Calculated properties

HSE06 predicts that interstitial H near the interface of SiO2 on the polar faces of GaN (5.0 Å into the GaN from interface 1, the Ga face, (0001), of GaN against SiO2, bonded to 1 N at charge +1, bonded to 3 Ga at charge -1) (remark: one site in one model) has a total spin magnetisation in charge state 0 of 1 μB, an IAO charge on the hydrogen atom (q = 0) of 0.05 e and a Hirshfeld spin moment of the H atom carrying the most spin, charge state 0 of 0.35 μB.
HSE06 predicts that W-substitutional Te in freestanding ML 2H-WTe$_2$ (remark: the spin is unsure; such sites, shapes and spins missed their lab check) has a net spin magnetic moment (q = +1) of 1 μB.
r2SCAN+rVV10 gives one He atom on free-standing pristine monolayer 1T-HfS2 (at the maximum of the minimum-energy path through the sheet) (remark: bonds of the sheet break open) a net spin magnetic moment μ$_s$ of 0.00 μB.
HSE06 gives an O vacancy near the interface of Al2O3 on Al0.25Ga0.75N(0001) (1.1 Å into the amorphous Al2O3 from interface 1, the Ga face, (0001), of Al0.25Ga0.75N against Al2O3, at a site bonded to 2 Al + 1 Ga) (remark: one site in one model) a total spin magnetisation in charge state 0 of 0.00 μB and a minimum Al–Al distance across the vacancy (q = 0) of 2.71 angstrom.
HSE06 predicts that a vacancy of S in free-standing monolayer MoSSe (Janus 2H) (remark: may be a broken-symmetry spin state; such sites, shapes and spins missed their lab check) has a net spin magnetic moment (q = -1) of 1 μB.
HSE06 predicts that V_O near the a-Al$_2$O$_3$/a-InGaZn$_4$O$_7$ interface (z = 6.7 Å into a-InGaZn$_4$O$_7$ (z = 0 at interface 2), bonding neighbors: 1 Ga, 1 In, 1 Zn) (remark: one site in one model) has a total spin magnetisation in charge state +2 of 0.00 μB and a shortest Ga–Zn separation across the vacancy, charge state +2 of 3.20 angstrom.
HSE06 predicts that OH on N's site in free-standing monolayer h-BN (remark: such sites, shapes and spins missed their lab check) has a net spin magnetic moment (q = +2) of 0.0 μB, a net spin magnetic moment (q = +1) of 1 μB and a net spin magnetic moment (q = 0) of 0.0 μB.
HSE06 gives a Si dangling bond (backed by two Si and one Ge) with N in place of the Si near the interface of HfO2/SiO2 on Si0.75Ge0.25(001) strained to Si (0.5 Å below interface 1 on the Si$_{0.75}$Ge$_{0.25}$ side, top SiO$_2$/Si$_{0.75}$Ge$_{0.25}$(001) interface) (remark: one site in one model) a total spin magnetisation in charge state 0 of 0.00 μB, a nearest-neighbor distance of the N atom, to Si, charge state 0 of 1.808 angstrom and an IAO charge on the nitrogen atom (q = 0) of -0.94 e.
HSE06 gives an O vacancy with added H near the interface of orthorhombic Hf0.5Zr0.5O2(100) on amorphous SiO2 (in orthorhombic Hf$_{0.5}$Zr$_{0.5}$O$_2$, 0.3 Å from interface 1) (remark: one site in one model; the passivant doesn't stay bonded at the defect; its depth differs with its charge) a total spin magnetisation in charge state +3 of 0.00 μB, a nearest-neighbor distance of the H atom, to O, charge state +3 of 0.980 angstrom and an IAO charge on the hydrogen atom (q = +3) of 0.41 e.
HSE06 gives molybdenum adatom on a free-standing trigonal-prismatic (2H) WSe$_2$ monolayer (remark: the same atoms are lower as another defect; such sites, shapes and spins missed their lab check) a net spin magnetic moment (q = +1) of 5 μB, a nearest-neighbour Mo–Se distance in charge state +1 of 2.70 angstrom, a z(Mo) − z(outer atomic plane), charge state q = +1 of 1.87 angstrom, a Bader charge of the Mo atom in charge state +1 of 0.75 e, a net spin magnetic moment (q = 0) of 6 μB and a nearest-neighbour Mo–Se distance in charge state 0 of 2.96 angstrom.
HSE06 gives O vacancy with added N near the amorphous HfO$_2$/amorphous In$_2$O$_3$ interface (d$_{int}$ = 1.0 Å (in a-HfO$_2$, from interface #1)) (remark: one site in one model) a total spin magnetisation in charge state 0 of 1 μB, a nearest-neighbor distance of the N atom, to In, charge state 0 of 2.207 angstrom, an IAO charge on the nitrogen atom (q = 0) of -0.73 e and a Hirshfeld spin moment of the N atom carrying the most spin, charge state 0 of 0.68 μB.
HSE06 gives V_O near the a-HfO$_2$/a-InGaZn$_4$O$_7$ interface (3.7 Å deep in the a-HfO$_2$ layer measured from interface 1, bonded to 3 Hf) (remark: one site in one model; the defect moves or rebonds away from this site) a total spin magnetisation in charge state +2 of 0.00 μB and a minimum Hf–Hf distance across the vacancy (q = +2) of 3.40 angstrom.
HSE06 predicts that a near-interface Si vacancy in a pseudomorphic Si$_{0.5}$Ge$_{0.5}$/Si(001) heterostructure (in the Si$_{0.5}$Ge$_{0.5}$, 3.5 Å away from interface 1, site bonded to 2 germanium and 2 silicon atoms) (remark: one site in one model) has a total spin magnetisation in charge state 0 of 0.00 μB and a shortest Si–Ge separation across the vacancy, charge state 0 of 2.87 angstrom.
HSE06 predicts that single N adatom on a freestanding 1T-HfS$_2$ monolayer (remark: the same atoms are lower as another defect; such sites, shapes and spins missed their lab check) has a net spin magnetic moment (q = +1) of 0.0 μB, a nearest-neighbour N–S distance in charge state +1 of 1.75 angstrom, a z(N) − z(outer atomic plane), charge state q = +1 of 0.47 angstrom, a Bader charge of the N atom in charge state +1 of -1.05 e, a net spin magnetic moment (q = 0) of 1 μB and a nearest-neighbour N–S distance in charge state 0 of 1.64 angstrom.
HSE06 predicts that a single sulfur vacancy in a freestanding 2H-MoS$_2$ monolayer at a biaxial tensile strain of 2% (remark: may be a broken-symmetry spin state; such sites, shapes and spins missed their lab check) has a net spin magnetic moment (q = -1) of 1 μB.
r2SCAN+rVV10 predicts that Ne/1H-WSe$_2$ (one Ne atom, pristine free-standing monolayer) (at the maximum of the minimum-energy path through the sheet) has a net spin magnetic moment μ$_s$ of 0.00 μB.